Computed values

Q: What does r2SCAN give for Sn5Ge4Si3 [P3m1, trigonal]?
A: The unit-cell parameter a is 4.212 Å, the c-axis lattice parameter is 21.04 Å, the mass per unit volume is 4.975 g cm⁻³ and the avg. NN distance rNN is 2.561 Å.

Q: What does r2SCAN give for AuNiSn4 [P4/mmm, tetragonal]?
A: The unit-cell parameter a is 4.517 Å, the c-axis lattice parameter is 6.667 Å, the mass per unit volume is 8.918 g cm⁻³, the avg. NN distance rNN is 2.762 Å and the mean Au–neighbor distance (8 nearest neighbors) is 2.878 Å.

Task: estimate the r2SCAN result for BaNiPF [P4/nmm] (-1.6% biaxial strain in the (001) plane).
Answer: unit-cell parameter a 4.001 Å, c-axis lattice parameter 9.209 Å, mass per unit volume 5.543 g cm⁻³, avg. NN distance rNN 2.423 Å, shortest bond length from P to its first coordination sphere 2.246 Å and distance from phosphorus to the furthest atom in its first coordination sphere 2.246 Å

Q: What does r2SCAN give for BaSrMgIn [F-43m, cubic]?
A: The unit-cell parameter a is 8.412 Å, the mass per unit volume is 4.063 g cm⁻³ and the avg. NN distance rNN is 3.642 Å.

Q: What does r2SCAN give for ZnSiN2 (zinc silicon nitride) [I-42d, tetragonal] (+1% biaxial strain in the (110) plane)?
A: The unit-cell parameter a is 4.450 Å, the c-axis lattice parameter is 8.382 Å, the mass per unit volume is 4.862 g cm⁻³, the avg. NN distance rNN is 1.823 Å, the shortest bond length from Si to its first coordination sphere is 1.751 Å and the distance from silicon to the furthest atom in its first coordination sphere is 1.755 Å.

Task: estimate the PBEsol result for SrSnSe2 [R-3m, rhombohedral].
Answer: unit-cell parameter a 4.306 Å, c-axis lattice parameter 21.26 Å, mass per unit volume 5.315 g cm⁻³ and avg. NN distance rNN 3.041 Å

Task: estimate the r2SCAN result for Ti5Mo [P-1].
Answer: unit-cell parameter a 2.870 Å, lattice parameter b 5.422 Å, c-axis lattice parameter 6.932 Å, mass per unit volume 5.522 g cm⁻³ and avg. NN distance rNN 2.637 Å

Task: estimate the r2SCAN result for Li2TlAlSe4 [I-4, tetragonal] (-3% biaxial strain in the (001) plane).
Answer: unit-cell parameter a 5.769 Å, c-axis lattice parameter 11.81 Å, mass per unit volume 4.741 g cm⁻³, avg. NN distance rNN 2.456 Å, shortest bond length from Li to its first coordination sphere 2.505 Å and distance from lithium to the furthest atom in its first coordination sphere 2.525 Å

Q: What does r²SCAN+D3(BJ) give for In3Ga3SSe5 [Cm, monoclinic] (+1% biaxial strain in the (001) plane)?
A: The unit-cell parameter a is 16.95 Å, the lattice parameter b is 3.885 Å, the c-axis lattice parameter is 12.05 Å, the mass per unit volume is 5.007 g cm⁻³, the avg. NN distance rNN is 2.491 Å and the shortest bond length from S to its first coordination sphere is 2.358 Å.

Q: What does r2SCAN give for Bi12SnO20 [I23, cubic] (-2.4% uniaxial strain along [111])?
A: The unit-cell parameter a is 10.23 Å, the mass per unit volume is 9.137 g cm⁻³, the avg. NN distance rNN is 2.077 Å, the shortest bond length from O to its first coordination sphere is 1.959 Å, the distance from oxygen to the furthest atom in its first coordination sphere is 2.250 Å and the average Poisson strain is 0.793 %.

Q: What does PBEsol give for TiCo4Al3 [I4/mmm, tetragonal]?
A: The unit-cell parameter a is 4.028 Å, the c-axis lattice parameter is 11.43 Å, the mass per unit volume is 6.526 g cm⁻³ and the avg. NN distance rNN is 2.460 Å.

Q: What does r2SCAN give for Mg4CdZnO6 [P-3m1] (-1.6% uniaxial strain along [0001])?
A: The unit-cell parameter a is 3.044 Å, the c-axis lattice parameter is 14.78 Å, the mass per unit volume is 5.193 g cm⁻³, the avg. NN distance rNN is 2.123 Å, the shortest bond length from Cd to its first coordination sphere is 2.315 Å and the distance from cadmium to the furthest atom in its first coordination sphere is 2.315 Å.